N12 predicts that Au substituting for Rh in YRhPdIn (F-43m) (1 in 8) has a substitution energy of 0.16 eV.

PBEsol gives a W atom occupying a Si lattice site in beta-Y₂Si₂O₇ (1 in 6) a net spin magnetization integrated over the cell of 2 μB and a maximum spin magnetic moment on a single atom of 0.827 μB.

MACE-MPA-0 (machine-learned potential) predicts that tetragonal Ti₅CrRh₄ (P4/mmm) (remark: without LO-TO splitting) has a highest-frequency Γ mode without LO–TO splitting of 285 cm^-1.

EV93 gives a neutral Pd vacancy defect (4-fold site) in trigonal Pd₆Ge₂S (P31m) (27-atom cell) a density of states N(E) averaged over approximately EF ± 0.4 eV of 0.410 states/eV per atom.

r2SCAN predicts that tetragonal MoO₃ (P4/nmm) has an elastic stiffness coefficient c44 of 44.49 GPa, a Voigt-Reuss-Hill Poisson ratio ν_VRH of 0.227, a polycrystalline longitudinal elastic wave velocity vl of 7.137 km/s, an aggregate shear-wave velocity VS of 4.239 km/s and an elastic-constant Debye temperature TD of 577.3 K. Experimentally, MoO3 (Pnma) has a Debye temperature of 340 K (calorimetric, specific heat).

r2SCAN predicts that the (110) surface of Mg2HfO4 (C2/m) (12.6 Å film) has a calculated direct band gap of 3.736 eV.

PBEsol predicts that a tetragonal TiNi₃Al₄(1 0 0) slab (I4/mmm) (9.7 Å film) has a net spin moment of 0.04 μB/atom.

HSE06 predicts that a trigonal AuSnBi(112̄0) slab (P3m1) (8.4 Å film) has a calculated energy gap of 0.00 eV.

r²SCAN+rVV10 predicts that tetragonal Ba₃Lu₂O₆ (I4/mmm) has a mh* (harmonic average over directions) of 1.816 m0.

r²SCAN+SOC gives orthorhombic Nb₂CN (Cmc2₁) a density of states N(E) averaged over approximately EF ± 0.2 eV of 0.499 states/eV per atom.

N12 predicts that a monoclinic WSb₂S(1 1 0) slab (C2/m) (6.3 Å film) has a density of states N(E) averaged over approximately EF ± 0.2 eV of 0.424 states/eV per atom.

TM gives a Cd atom occupying a Mn lattice site in tetragonal CsMnF₄ (P4/n) (1 in 4) a net spin magnetization integrated over the cell of 11 μB and a maximum spin magnetic moment on a single atom of 3.560 μB.